First-principles data

NiYSb [F-43m, cubic], Sn_Sb defect, defect formation energy minimized over growth conditions | r²SCAN with HSE06 band edges | defect formation energy ΔH_D,q (q = 0, E_F = E_V): 0.05 eV | defect formation energy ΔH_D,q (q = -1, E_F = E_V): 0.07 eV
Ga₂Fe₂Bi₂O₉(001) slab [Pbam, orthorhombic], terminated by a half layer of Bi₂O₂, with 2 O beneath | r²SCAN+U | Δz of surface Bi (positive away from the slab center): -0.22 Å | Δz of surface O (positive away from the slab center): -0.03 Å
In₃SCl₇ [P3m1, trigonal] | DFT-HSE06 | calculated monolayer band gap: 4.49 eV
K₃B₆O₁₀Br [R3m, rhombohedral], Se_Br defect | DFT-HSE06 | (+1/0) charge transition level above the VBM: 0.76 eV | (+1/0) charge transition level below the CBM: 5.89 eV | (0/-1) charge transition level above the VBM: 3.41 eV | (0/-1) charge transition level below the CBM: 3.24 eV